First-principles data

## LuIr4B4 (space group P42/n)
a learned potential, quasi-harmonic to first order, on a structure that the potential relaxed and DFT didn't results
coefficient of linear thermal expansion parallel to c at 300 K (machine learning force field): 9.0 ppm/K